{"compound": "H/Ru(0001) (1 ML, fcc hollow)", "system": "surface Ru atom (bonded to H and 12 Ru; 2.1 Å below the adsorbate-free surface's top heavy atom; one of 3 alike) beside intact adsorbed SiH2(NHtBu)2, coverage = 0.63/nm2", "method": "r2SCAN+rVV10", "remark": "at best metastable, as a reacted form is lower", "Ru–H bond length [Å]": 2.04, "d_min(Ru–Ru) [Å]": 2.63, "longest Ru–Ru bond length [Å]": 2.84}